crystal & space group & case & functional & result \\
\hline
MgY2Zn & #123 & - & DFT (PBEsol) & density of states within about 0.2 eV of the Fermi level 1.075 states/eV per atom; mean Fermi velocity 2.057 10⁵ m/s; shear modulus (Hill average) 28.04 GPa; Young's modulus (Hill average) 71.04 GPa; elastic constant C11 79.36 GPa; elastic constant C12 42.31 GPa \\
RhCu & #99 & - & r²SCAN+SOC & density of states within about 0.2 eV of the Fermi level 1.138 states/eV per atom \\
Mg3Ru2Ag & #123 & - & AM05 & density of states within about 0.2 eV of the Fermi level 0.919 states/eV per atom; spin polarisation near the Fermi level -7.50 %; largest spin moment on one atom 0.627 μB \\
NiCu & #187 & - & DFT (PBEsol) & density of states within about 0.2 eV of the Fermi level 0.898 states/eV per atom; mean Fermi velocity 3.286 10⁵ m/s; Drude plasma energy (mean over directions) 5.469 eV; Drude plasma energy (in the basal plane) 5.855 eV; Drude plasma energy (along c) 4.603 eV; resistivity times mean free path, ρλ (mean over directions) 6.720 10⁻¹⁶ Ω m² \\
MgYZn2Ga & I-4m2 & on the lattice of MgYZn2Pb & DFT (PBEsol) & density of states within about 0.2 eV of the Fermi level 0.530 states/eV per atom \\
NdNiSi3 & #107 & - & PBEsol+SOC & density of states within about 0.2 eV of the Fermi level 1.232 states/eV per atom; largest spin moment on one atom 2.958 μB; largest orbital moment on one atom, in size 2.134 μB \\
ScZrW4 & #216 & biaxial ε∥ = -2.25%, (111) plane & DFT-LDA & density of states within about 0.2 eV of the Fermi level 0.673 states/eV per atom \\
ScInBiO2 & #107 & biaxial ε∥ = -2.4%, (001) plane & rMS-RPBEl & density of states within about 0.2 eV of the Fermi level 0.204 states/eV per atom; energy relative to the unstrained cell 13.47 meV/atom; mean in-plane stress, positive in tension -4.736 GPa \\
TiGeSi & #22 & - & DFT (r2SCAN) & density of states within about 0.2 eV of the Fermi level 0.346 states/eV per atom; Drude plasma energy (mean over directions) 5.142 eV; resistivity times mean free path, ρλ (mean over directions) 12.99 10⁻¹⁶ Ω m² \\
TaMoCSe2 & P3m1 & - & r²SCAN+D3(BJ) & density of states within about 0.2 eV of the Fermi level 0.401 states/eV per atom \\
CuPSe & #31 & - & HSEsol & density of states within about 0.2 eV of the Fermi level 0.284 states/eV per atom \\
Ba2CaNbS6 & #12 & - & DFT (PBEsol) & density of states within about 0.2 eV of the Fermi level 0.556 states/eV per atom; shear modulus (Hill average) 15.95 GPa; Young's modulus (Hill average) 43.56 GPa; Poisson's ratio (Hill average) 0.366; longitudinal speed of sound in a polycrystal 4.322 km/s; transverse speed of sound in a polycrystal 1.988 km/s \\